Computed values

| Crystal | Case | Functional | Remark | Result |
|---|---|---|---|---|
| InGaZnO4 quenched into the amorphous state at 270 K ps⁻¹ | O atom (bonded to 1 In, 1 Ga and 2 Zn at 1.86 to 2.31 Å), pristine, quenched model 8 | LAK on r2SCAN geometries | such values missed their lab check; a learned potential made the glass | ¹⁷O quadrupolar coupling constant C_Q -2.95 MHz |
| amorphous phase of In-Ga-Zn-O with 4:2:3 cation stoichiometry | O atom (bonded to 2 In and 1 Zn; 3.55 Å from the defect) at interstitial H (charge +1; as a hydroxyl; nearest metals Zn at 2.4 Å, Zn at 2.5 Å, Ga at 2.6 Å, In at 2.7 Å and In at 2.8 Å) | r2SCAN | such values missed their lab check; a learned potential made the glass | ¹⁷O quadrupolar coupling constant C_Q -5.59 MHz; quadrupolar asymmetry parameter η_Q 0.86 |
| amorphous In-Ga-Zn oxide (In:Ga:Zn = 3:1:2) | O atom (bonded to 2 In, 1 Ga and 1 Zn; 3.60 Å from the defect) at an O vacancy (charge 0; the missing O was bonded to 1 In, 1 Ga and 2 Zn; nearest metals Ga at 1.8 Å, Zn at 1.9 Å, Zn at 2.4 Å, In at 2.5 Å and In at 3.4 Å) | LAK on r2SCAN geometries | such values missed their lab check; a learned potential made the glass | ¹⁷O quadrupolar coupling constant C_Q 1.03 MHz |
| amorphous In-Ga-Zn oxide (In:Ga:Zn = 4:1:1) | O atom (bonded to 2 In, 1 Ga and 1 Zn at 2.00 to 2.24 Å), defect-free, quenched sample 2 | r2SCAN with semicore states | such values missed their lab check; a learned potential made the glass | ¹⁷O quadrupolar coupling constant C_Q -1.91 MHz |
| amorphous phase of In-Ga-Zn-O with 2:1:1 cation stoichiometry | O atom (bonded to 1 In and 2 Ga; 3.89 Å from the defect) at an O vacancy holding one H (charge +1; as H on metal; the missing O was bonded to 1 In, 1 Ga and 1 Zn; nearest metals Ga at 1.8 Å, In at 2.3 Å, Zn at 2.6 Å, Ga at 3.3 Å and Zn at 3.5 Å) | r2SCAN | such values missed their lab check; a learned potential made the glass | ¹⁷O quadrupolar coupling constant C_Q 5.03 MHz; quadrupolar asymmetry parameter η_Q 0.20 |
| amorphous phase of In-Ga-Zn-O with 5:1:6 cation stoichiometry | O atom (bonded to 2 In and 2 Zn; 2.14 Å from the defect) at interstitial H (charge +1; as a hydroxyl; nearest metals Zn at 2.3 Å, In at 2.4 Å, In at 2.5 Å, Zn at 2.6 Å and In at 3.0 Å) | r2SCAN | such values missed their lab check; a learned potential made the glass | ¹⁷O quadrupolar coupling constant C_Q 2.48 MHz; quadrupolar asymmetry parameter η_Q 0.82 |
| amorphous indium-zinc oxide (1:1 In:Zn) | O atom (bonded to 4 Zn; 2.95 Å from the defect) at interstitial H (charge -1; as H on metal; nearest metals Zn at 1.7 Å, In at 1.8 Å, In at 3.1 Å, Zn at 3.1 Å and In at 3.3 Å) | LAK on r2SCAN geometries | such values missed their lab check; a learned potential made the glass; usually not the lowest form at this charge; includes a lasting rearrangement of the glass | ¹⁷O quadrupolar coupling constant C_Q 1.78 MHz |
| amorphous In-Zn oxide (In:Zn = 1:3) | O atom (bonded to 2 In and 2 Zn; 2.83 Å from the defect) at an O vacancy (charge 0; the missing O was bonded to 1 In and 3 Zn; nearest metals Zn at 1.7 Å, In at 1.9 Å, Zn at 2.1 Å, Zn at 2.4 Å and Zn at 3.2 Å) | HSE06 on r2SCAN geometries | such values missed their lab check; a learned potential made the glass; it may ionize in a larger cell | ¹⁷O quadrupolar coupling constant C_Q -1.76 MHz |
| amorphous Ga2O3 | O atom (bonded to 3 Ga at 1.85 to 1.99 Å), defect-free, quenched sample 4 | r2SCAN | such values missed their lab check; a learned potential made the glass | ¹⁷O quadrupolar coupling constant C_Q 5.51 MHz; quadrupolar asymmetry parameter η_Q 0.20 |
| amorphous phase of In-Ga-Zn-O with 5:1:3 cation stoichiometry | O atom (bonded to 2 In and 2 Zn; 3.29 Å from the defect) at an O vacancy (charge 0; the missing O was bonded to 1 Ga and 2 Zn; nearest metals Ga at 1.6 Å, Zn at 1.7 Å, Zn at 1.8 Å, In at 3.0 Å and Ga at 3.4 Å) | HSE06 on r2SCAN geometries | such values missed their lab check; a learned potential made the glass | ¹⁷O quadrupolar coupling constant C_Q -1.75 MHz |
| amorphous phase of In-Ga-Zn-O with 1:2:1 cation stoichiometry | O atom (bonded to 3 Ga; 3.59 Å from the defect) at an O vacancy (charge 0; the missing O was bonded to 3 Ga; nearest metals Ga at 1.6 Å, Ga at 1.6 Å, Ga at 2.4 Å, Ga at 3.2 Å and Zn at 3.4 Å) | r2SCAN | such values missed their lab check; a learned potential made the glass | ¹⁷O quadrupolar coupling constant C_Q 6.13 MHz; quadrupolar asymmetry parameter η_Q 0.18 |
| amorphous phase of In-Ga-Zn-O with 1:3:6 cation stoichiometry | O atom (bonded to 1 Ga and 2 Zn at 1.82 to 1.92 Å), pristine, quenched model 1 | r2SCAN with semicore states | such values missed their lab check; a learned potential made the glass | ¹⁷O quadrupolar coupling constant C_Q 5.79 MHz |
| amorphous phase of In-Ga-Zn-O with 2:3:1 cation stoichiometry | O atom (bonded to 2 In and 1 Ga at 1.77 to 2.09 Å), pristine, quenched model 2 | r2SCAN | such values missed their lab check; a learned potential made the glass | ¹⁷O quadrupolar coupling constant C_Q 4.17 MHz; quadrupolar asymmetry parameter η_Q 0.49 |
| amorphous indium-gallium oxide (1:5 In:Ga) | O atom (bonded to 3 Ga; 2.83 Å from the defect) at an O vacancy holding one H (charge -1; as H on metal; the missing O was bonded to 3 Ga; nearest metals Ga at 1.8 Å, Ga at 1.9 Å, Ga at 2.2 Å, Ga at 3.3 Å and Ga at 3.9 Å) | LAK on r2SCAN geometries | such values missed their lab check; a learned potential made the glass; metals trap two of the electrons, and in HSE06 such forms are almost never as stable as charge +1 | ¹⁷O quadrupolar coupling constant C_Q 4.01 MHz |
| amorphous gallium-zinc oxide (1:2 Ga:Zn) | O atom (bonded to 1 Ga and 3 Zn; 2.79 Å from the defect) at interstitial H (charge -1; as H on metal; nearest metals Zn at 1.6 Å, Zn at 1.8 Å, Ga at 2.8 Å, Ga at 2.9 Å and Ga at 3.1 Å) | HSE06 on r2SCAN geometries | such values missed their lab check; a learned potential made the glass; usually not the lowest form at this charge | ¹⁷O quadrupolar coupling constant C_Q 2.30 MHz |
| glassy In2O3 | O atom (bonded to 4 In at 2.10 to 2.29 Å), pristine, quenched model 2 | LAK on r2SCAN geometries | such values missed their lab check; a learned potential made the glass; the sign means little, as η is near 1 | ¹⁷O quadrupolar coupling constant C_Q 1.94 MHz |
| amorphous phase of In-Ga-Zn-O with 3:1:1 cation stoichiometry | O atom (bonded to 3 In and 1 Ga; 3.96 Å from the defect) at interstitial H (charge +1; as a hydroxyl; nearest metals Ga at 2.6 Å, In at 2.6 Å, In at 2.6 Å, In at 3.0 Å and Zn at 3.2 Å) | r2SCAN | such values missed their lab check; a learned potential made the glass; the sign means little, as η is near 1 | ¹⁷O quadrupolar coupling constant C_Q -2.67 MHz; quadrupolar asymmetry parameter η_Q 0.94 |
| amorphous In-Zn oxide (In:Zn = 2:1) | O atom (bonded to 3 In and 1 Zn at 2.10 to 2.21 Å), defect-free, quenched sample 2 | HSE06 on r2SCAN geometries | such values missed their lab check; a learned potential made the glass | ¹⁷O quadrupolar coupling constant C_Q -2.79 MHz |
| amorphous phase of In-Ga-Zn-O with 1:3:2 cation stoichiometry | O atom (bonded to 1 In, 1 Ga and 2 Zn; 2.52 Å from the defect) at an O vacancy holding one H (charge -1; as H on metal; the missing O was bonded to 1 In and 2 Ga; nearest metals Ga at 1.5 Å, Ga at 1.7 Å, In at 2.7 Å, Zn at 3.1 Å and In at 3.5 Å) | LAK on r2SCAN geometries | such values missed their lab check; a learned potential made the glass; metals trap two of the electrons, and in HSE06 such forms are almost never as stable as charge +1; the sign means little, as η is near 1 | ¹⁷O quadrupolar coupling constant C_Q 2.37 MHz |
| amorphous In-Ga-Zn oxide (In:Ga:Zn = 1:4:1) | O atom (bonded to 3 Ga at 1.82 to 2.16 Å), defect-free, quenched sample 2 | LAK on r2SCAN geometries | such values missed their lab check; a learned potential made the glass | ¹⁷O quadrupolar coupling constant C_Q 6.68 MHz |
| amorphous gallium-zinc oxide (1:5 Ga:Zn) | O atom (bonded to 1 Ga and 2 Zn at 1.82 to 1.97 Å) (the higher in coupling of 2 such), pristine, quenched model 1 | HSE06 on r2SCAN geometries | such values missed their lab check; a learned potential made the glass | ¹⁷O quadrupolar coupling constant C_Q 5.45 MHz |
| amorphous phase of In-Ga-Zn-O with 1:1:4 cation stoichiometry | O atom (bonded to 1 In, 1 Ga and 2 Zn; 3.66 Å from the defect) at interstitial H (charge -1; as a hydroxyl; nearest metals Ga at 2.5 Å, Zn at 2.7 Å, In at 2.8 Å, Ga at 3.4 Å and Zn at 3.6 Å) | r2SCAN | such values missed their lab check; a learned potential made the glass; metals trap two of the electrons, and in HSE06 such forms are almost never as stable as charge +1; includes a lasting rearrangement of the glass | ¹⁷O quadrupolar coupling constant C_Q -2.55 MHz; quadrupolar asymmetry parameter η_Q 0.80 |